Calculations on an O atom (neighbours Ga at 1.82 Å (which has 3 O), Ga at 1.85 Å (4 O), In at 2.28 Å (5 O); 3.26 Å from the defect) at an O vacancy (charge +1; the missing O was bonded to 1 Ga and 3 Zn; nearest metals Ga at 1.8 Å, Zn at 1.9 Å, Zn at 2.3 Å, Zn at 2.7 Å and Zn at 3.0 Å) in amorphous oxide with a metal composition of In:Ga:Zn = 1:3:6 with HSE06 on r²SCAN geometries (remark: a learned potential made the glass; this form is never the stable one in HSE06) yield a Ns↑ − Ns↓ in the atom's PAW sphere of 0.003 electrons and a p-electron spin moment of the atom within its PAW sphere of 0.040 electrons. With HSE06 on r²SCAN geometries, we obtain for a Ga atom (neighbours O at 1.84, 1.88 and 1.89 Å; nearest metal Ga at 3.13 Å; 1.81 Å from the defect) with the most spin in its sphere at an O vacancy (charge +1; the missing O was bonded to 2 In and 2 Ga; nearest metals Ga at 1.8 Å, In at 2.5 Å, Ga at 2.6 Å, In at 2.8 Å and Ga at 3.4 Å) in amorphous ternary oxide containing indium and gallium in a mole ratio of 2 to 1 (remark: a learned potential made the glass; it may ionize in a larger cell; this form is never the stable one in HSE06) a Ns↑ − Ns↓ in the atom's PAW sphere of 0.135 electrons, a p-electron spin moment of the atom within its PAW sphere of 0.111 electrons and a nd↑ − nd↓ in the atom's PAW sphere of 0.008 electrons. Calculations on a Ga atom (neighbours O at 1.82, 1.86 and 1.93 Å; nearest metal Ga at 3.13 Å; 1.81 Å from the defect) with the most spin in its sphere at an O vacancy (charge +1; the missing O was bonded to 3 Ga; nearest metals Ga at 1.8 Å, Ga at 2.0 Å, Ga at 2.3 Å, Ga at 3.2 Å and Ga at 3.7 Å) in amorphous ternary oxide containing gallium and zinc in a mole ratio of 5 to 1 with LAK on r²SCAN geometries (remark: a learned potential made the glass; this form is never the stable one in HSE06) yield a Ns↑ − Ns↓ in the atom's PAW sphere of 0.123 electrons, a p-electron spin moment of the atom within its PAW sphere of 0.110 electrons and a nd↑ − nd↓ in the atom's PAW sphere of 0.004 electrons. Calculations on a Ga atom (neighbours O at 1.82, 1.84 and 1.84 Å; H at 1.62 Å; nearest metal Zn at 2.71 Å; 1.62 Å from the defect) at an O vacancy holding one H (charge 0; as H on metal; the missing O was bonded to 1 In, 1 Ga and 1 Zn; nearest metals In at 1.8 Å, Zn at 2.0 Å, Ga at 2.3 Å, In at 3.7 Å and Zn at 4.1 Å) in amorphous InGaZnO₄ with a low mass density of 4.75 g cm⁻³ with LAK on r²SCAN geometries (remark: a learned potential made the glass; this form is never the stable one in HSE06) yield a Ns↑ − Ns↓ in the atom's PAW sphere of 0.033 electrons, a p-electron spin moment of the atom within its PAW sphere of 0.051 electrons and a nd↑ − nd↓ in the atom's PAW sphere of 0.006 electrons. With HSE06 on r²SCAN geometries, we obtain for an O atom (neighbours Zn at 2.11 Å (which has 4 O), In at 2.17 Å (4 O), In at 2.31 Å (6 O), In at 2.35 Å (6 O), In at 2.54 Å (4 O); 2.87 Å from the defect) at an O vacancy (charge +1; the missing O was bonded to 4 In; nearest metals In at 1.9 Å, In at 2.0 Å, In at 2.5 Å, Zn at 2.9 Å and In at 3.0 Å) in amorphous ternary oxide containing indium and zinc in a mole ratio of 1 to 2 (remark: a learned potential made the glass; it may ionize in a larger cell; this form is never the stable one in HSE06) a Ns↑ − Ns↓ in the atom's PAW sphere of 0.011 electrons and a p-electron spin moment of the atom within its PAW sphere of 0.098 electrons. Calculations on an O atom (neighbours Zn at 1.97 Å (which has 4 O), Zn at 2.04 Å (4 O), In at 2.11 Å (5 O), Zn at 2.18 Å (4 O); H at 2.18 Å; 2.18 Å from the defect) at interstitial H (charge 0; as H on metal; nearest metals Zn at 1.6 Å, Zn at 1.8 Å, In at 2.7 Å, Zn at 2.9 Å and Zn at 2.9 Å) in amorphous ternary oxide containing indium and zinc in a mole ratio of 1 to 5 with LAK on r²SCAN geometries (remark: a learned potential made the glass; the structure isn't a minimum in HSE06; this form is never the stable one in HSE06) yield a Ns↑ − Ns↓ in the atom's PAW sphere of 0.006 electrons and a p-electron spin moment of the atom within its PAW sphere of 0.126 electrons. With LAK on r²SCAN geometries, we obtain for an In atom (neighbours O at 2.06, 2.11, 2.13, 2.23 and 2.25 Å; nearest metal In at 3.11 Å; 4.75 Å from the defect) at an O vacancy (charge +1; the missing O was bonded to 2 In and 1 Ga; nearest metals In at 1.5 Å, Ga at 2.6 Å, In at 2.7 Å, Zn at 3.2 Å and In at 4.7 Å) in amorphous In-Ga-Zn oxide (In:Ga:Zn = 4:1:1) (remark: a learned potential made the glass; this form is never the stable one in HSE06) a Ns↑ − Ns↓ in the atom's PAW sphere of 0.001 electrons, a p-electron spin moment of the atom within its PAW sphere of 0.001 electrons and a nd↑ − nd↓ in the atom's PAW sphere of 0.001 electrons. With LAK on r²SCAN geometries, we obtain for a Ga atom (neighbours O at 1.81, 1.87, 1.90, 1.97 and 2.21 Å; nearest metal Ga at 2.81 Å; 4.44 Å from the defect) at an O vacancy (charge +1; the missing O was bonded to 3 Ga; nearest metals Ga at 1.7 Å, Ga at 2.3 Å, Ga at 3.1 Å, Ga at 3.3 Å and Ga at 3.6 Å) in Ga₂O₃ in the amorphous phase (remark: a learned potential made the glass; this form is never the stable one in HSE06) a Ns↑ − Ns↓ in the atom's PAW sphere of 0.003 electrons, a p-electron spin moment of the atom within its PAW sphere of -0.001 electrons and a nd↑ − nd↓ in the atom's PAW sphere of 0.002 electrons. Calculations on an O atom (neighbours Ga at 1.86 Å (which has 4 O), Ga at 1.93 Å (4 O), In at 2.15 Å (5 O); 2.95 Å from the defect) at an O vacancy holding one H (charge 0; as H on metal; the missing O was bonded to 1 In and 2 Ga; nearest metals In at 1.6 Å, Ga at 2.0 Å, Ga at 2.7 Å, Ga at 3.5 Å and In at 3.7 Å) in amorphous ternary oxide containing indium and gallium in a mole ratio of 1 to 1 with HSE06 on r²SCAN geometries (remark: a learned potential made the glass; this form is never the stable one in HSE06) yield a Ns↑ − Ns↓ in the atom's PAW sphere of 0.005 electrons and a p-electron spin moment of the atom within its PAW sphere of 0.053 electrons. With HSE06 on r²SCAN geometries, we obtain for a Ga atom (neighbours O at 1.81, 1.83, 1.87 and 1.90 Å; nearest metal Zn at 3.04 Å; 4.14 Å from the defect) at an O vacancy (charge +1; the missing O was bonded to 1 In, 1 Ga and 1 Zn; nearest metals Ga at 1.7 Å, Zn at 2.0 Å, In at 2.5 Å, Ga at 3.1 Å and In at 3.4 Å) in amorphous oxide with a metal composition of In:Ga:Zn = 1:3:2 (remark: a learned potential made the glass; this form is never the stable one in HSE06) a Ns↑ − Ns↓ in the atom's PAW sphere of 0.003 electrons, a p-electron spin moment of the atom within its PAW sphere of 0.005 electrons and a nd↑ − nd↓ in the atom's PAW sphere of 0.002 electrons. With HSE06 on r²SCAN geometries, we obtain for a Zn atom (neighbours O at 1.90, 1.94 and 1.96 Å; nearest metal Ga at 2.97 Å; 3.85 Å from the defect) at an O vacancy (charge +1; the missing O was bonded to 1 Ga and 3 Zn; nearest metals Ga at 2.0 Å, Zn at 2.1 Å, Zn at 2.3 Å, Zn at 2.4 Å and Zn at 3.5 Å) in amorphous ternary oxide containing gallium and zinc in a mole ratio of 1 to 2 (remark: a learned potential made the glass; this form is never the stable one in HSE06) a Ns↑ − Ns↓ in the atom's PAW sphere of 0.004 electrons, a p-electron spin moment of the atom within its PAW sphere of 0.002 electrons and a nd↑ − nd↓ in the atom's PAW sphere of 0.000 electrons. Calculations on a Ga atom (neighbours O at 1.80, 1.85 and 1.87 Å; nearest metal Zn at 2.79 Å; 1.86 Å from the defect) with the most spin in its sphere at an O vacancy (charge +1; the missing O was bonded to 2 In, 1 Ga and 1 Zn; nearest metals Ga at 1.9 Å, In at 2.1 Å, Zn at 2.5 Å, In at 2.7 Å and Ga at 3.0 Å) in amorphous In-Ga-Zn oxide (In:Ga:Zn = 1:1:2) with HSE06 on r²SCAN geometries (remark: a learned potential made the glass; this form is never the stable one in HSE06) yield a Ns↑ − Ns↓ in the atom's PAW sphere of 0.055 electrons, a p-electron spin moment of the atom within its PAW sphere of 0.071 electrons and a nd↑ − nd↓ in the atom's PAW sphere of 0.011 electrons. With HSE06 on r²SCAN geometries, we obtain for an In atom (neighbours O at 2.10, 2.12, 2.18, 2.20, 2.26 and 2.38 Å; nearest metal Ga at 2.95 Å; 4.54 Å from the defect) at an O vacancy holding one H (charge 0; as H on metal; the missing O was bonded to 3 Ga; nearest metals Ga at 1.7 Å, Ga at 1.8 Å, Ga at 2.2 Å, Ga at 3.4 Å and Ga at 3.5 Å) in amorphous ternary oxide containing indium and gallium in a mole ratio of 1 to 5 (remark: a learned potential made the glass; it may ionize in a larger cell; this form is never the stable one in HSE06) a Ns↑ − Ns↓ in the atom's PAW sphere of 0.003 electrons, a p-electron spin moment of the atom within its PAW sphere of 0.001 electrons and a nd↑ − nd↓ in the atom's PAW sphere of 0.000 electrons. With r²SCAN, we obtain for an In atom (neighbours O at 2.10, 2.11, 2.17, 2.24 and 2.25 Å; nearest metal In at 3.10 Å; 3.14 Å from the defect) at an O vacancy (charge +1; the missing O was bonded to 2 Ga and 1 Zn; nearest metals Ga at 1.7 Å, Zn at 2.0 Å, Ga at 2.3 Å, Zn at 3.0 Å and In at 3.1 Å) in amorphous oxide with a metal composition of In:Ga:Zn = 2:1:2 (remark: a learned potential made the glass; it may ionize in a larger cell; this form is never the stable one in HSE06) a Ns↑ − Ns↓ in the atom's PAW sphere of 0.003 electrons, a p-electron spin moment of the atom within its PAW sphere of 0.000 electrons and a nd↑ − nd↓ in the atom's PAW sphere of 0.000 electrons. Calculations on an O atom (neighbours Zn at 1.96 Å (which has 5 O), In at 2.06 Å (4 O), In at 2.10 Å (6 O); 3.04 Å from the defect) at an O vacancy holding one H (charge 0; as H on metal; the missing O was bonded to 2 In and 1 Ga; nearest metals Zn at 1.7 Å, Ga at 1.9 Å, In at 2.4 Å, In at 2.5 Å and In at 3.8 Å) in amorphous oxide with a metal composition of In:Ga:Zn = 1:2:1 with HSE06 on r²SCAN geometries (remark: a learned potential made the glass; it may ionize in a larger cell; this form is never the stable one in HSE06) yield a Ns↑ − Ns↓ in the atom's PAW sphere of 0.002 electrons and a p-electron spin moment of the atom within its PAW sphere of 0.028 electrons. With HSE06 on r²SCAN geometries, we obtain for an In atom (neighbours O at 2.13, 2.15, 2.21, 2.23, 2.27 and 2.37 Å; nearest metal Zn at 3.08 Å; 4.11 Å from the defect) at an O vacancy (charge +1; the missing O was bonded to 1 In, 1 Ga and 1 Zn; nearest metals Ga at 1.7 Å, In at 1.9 Å, Zn at 2.0 Å, Ga at 3.2 Å and Zn at 3.5 Å) in amorphous oxide with a metal composition of In:Ga:Zn = 2:1:1 (remark: a learned potential made the glass; this form is never the stable one in HSE06) a Ns↑ − Ns↓ in the atom's PAW sphere of 0.002 electrons, a p-electron spin moment of the atom within its PAW sphere of 0.001 electrons and a nd↑ − nd↓ in the atom's PAW sphere of 0.000 electrons.